Simulation summary

We ran PBEsol on Cd7S5Se2 (I-4m2) and found that its average electron effective mass is 0.09 m₀.
When a two-dimensional (2D) nanosheet of Sb2SeTe2 (+0.5% biaxial strain in its plane) is calculated with PBE, the E_strained − E_unstrained is 0.326 meV per atom and the mean in-plane 2D stress (positive = tensile) is 0.375 N/m.
When K2CuAs (Cmcm) (-2.25% biaxial strain in the (001) plane) is calculated with PET-OMAD-S (machine-learned potential), the wavenumber of the lowest-lying optical phonon at the Brillouin zone centre (negative if imaginary) is 49.55 cm-1.
We ran PBE+D3(BJ) on InGaSeTe (P-6m2) and found that its atomic volume is 30 Å³/atom.
When zinc-blende CdS (F-43m) is calculated with PBEsol (remark: doubtful), the static dielectric constant is 10. Experiment gives CdS (P63mc) a static permittivity of 9.1.
We ran PBEsol on Y2ScInN4 (R3m) (at 16 GPa) and found that its reciprocal of the direction-averaged inverse hole effective mass is 0.406 m₀.
When WMoN (R3m) (at 4.5 GPa) is calculated with AM05, the density of states N(E) averaged over approximately EF ± 0.2 eV is 0.534 states/eV per atom and the average vF is 4.157 10⁵ m/s.
When NaBiZr2O6 (Pmm2) is calculated with SevenNet-l3i5 (machine-learned potential), the atomic volume is 15 Å³/atom.